| crystal | space group | case | functional | remark | result |
|---|---|---|---|---|---|
| trigonal intermetallic RuCo2 | P-3m1 | (0001) surface plane, 12.2 Å film | DFT (PBEsol) | not the ground state | WF 5.05 eV |
| Mg3Cu2Ag3 | C222 | - | PET-OMAD-S (machine-learned potential) | - | v_t (polycrystal) 2.072 km/s; Debye temperature Θ_D from the average sound velocity 275.2 K |
| AuBe5-type ZrNi5 | - | Ni-site Au (16-fold site), 1 in 20 | PW91 | - | net spin magnetisation per cell 0.009 Bohr magnetons; highest spin magnetic moment among all atomic sites 0.002 Bohr magnetons |
| tetragonal intermetallic PtCuAl4 | P4/mmm | (101) surface plane, 6.7 Å film | PET-MAD-S 1.6 (machine-learned potential) | - | surface energy 1.32 J/m^2 |
| chalcopyrite CaGeN2 | - | - | DFT (PBEsol) | - | average volume per atom 13.0 A^3/atom |
| monoclinic ZrO2 | - | (001) surface plane, 5.2 Å film | DFT (PBEsol) | - | average nearest-neighbor distance 1.983 Å; vertical distance between the film's topmost and bottommost nuclei 4.464 Å; smallest interatomic separation 1.969 Å |
| rock-salt ZrN | Fm-3m | - | DFT-LDA | - | density of states N(E) averaged over approximately E_F ± 0.2 eV 0.312 states/eV per atom; average Fermi velocity 10.77 10⁵ m/s |
| Si4GeSn3 | P2 | - | DFT-LDA | - | density of states N(E) averaged over approximately E_F ± 0.4 eV 0.085 states/eV per atom |
| trigonal GaAlNP | P3m1 | (11-20) surface plane, 3.5 Å film | MS2 | - | calculated bandgap energy 2.58 eV |
| rhombohedral CdHgSeTe | R3m | (11-20) surface plane, 8.9 Å film | RPBE | - | E_vac − E_CBM 4.04 eV |
| CdZnTe2 | R3m | (11-20) surface, 6.8 Å film | PBE0@PBE | - | calculated bandgap energy 2.96 eV |
| trigonal W4S7Te | P3m1 | S-site P (site 2 of 7), 1 in 21 | SevenNet-l3i5 (machine-learned potential) | doubtful: it includes the strain energy of another functional's geometry | ΔE_sub 1.16 eV |
| tetragonal indium gallium arsenide InGa2As3 | I-4m2 | In-site Sn, 1 in 5 | DFT (PBEsol) | - | lattice parameter along the a axis 4.112 Å; unit-cell edge length c 17.56 Å; average distance from the impurity site to the 4 nearest atoms 2.633 Å; relative variation of the volume per atom 1.039 % |
| spinel Na2WO4 | - | W-site Mo, 1 in 4 | DFT (r2SCAN) | doubtful: it includes the strain energy of another functional's geometry | ΔE_sub 0.29 eV |
| CdI2-type HfS2 | - | nanosheet, 4 layers | PBE+D3(BJ) | - | E_vac − E_CBM 5.22 eV |
| trigonal GaAlNAs | P3m1 | N-site C (1-fold site), 12.5% C | DFT (PBEsol) | - | density of states N(E) averaged over approximately E_F ± 0.4 eV 0.108 states/eV per atom |